Calculated properties

Within r2SCAN meta-GGA, C11b MoSi2 with P substituted on Mo sites at the (114)[1-10] symmetric tilt grain boundary (one impurity atom per 0.81 nm²) (remark: not checked against measurements; the solute relaxes over 1 Å off that site) is found to have a minimum segregation energy over all sites, relative to a substitutional site in bulk MoSi2 (negative if bound) of -2.82 eV.